lanthanum tritelluride (LaTe3) [#63], (010) surface plane by r2SCAN+rVV10 => surface energy 0.17 J/m2
SrPd2Pt3 (30-31) [#191] by r2SCAN => surface energy 1.55 J/m2
BaZrN2 (001) [#129] by r2SCAN => surface energy 0.60 J/m2
yttrium pentaphosphide (YP5) [#11], (120) surface plane by r2SCAN => surface energy 0.83 J/m2
Ga3O3N (11-20) [#166] by r2SCAN => surface energy 1.77 J/m2
Mg3WO6 [R-3], (11-20) surface by r2SCAN => surface energy 1.15 J/m2
VZn2Al (221) [#123] by r2SCAN => surface energy 1.70 J/m2
Sc2GaP (131) [#63] by r2SCAN => surface energy 1.25 J/m2
Ba2VN3 (010) [#64] by r2SCAN => surface energy 0.50 J/m2
Nb6FeRh [Pm-3], (100) surface by r2SCAN => surface energy 2.60 J/m2
MgZnS2 (113) [#115] by r2SCAN+rVV10 => surface energy 0.90 J/m2
InSb2Te [P4/mmm], (210) surface by r2SCAN+rVV10 => surface energy 0.46 J/m2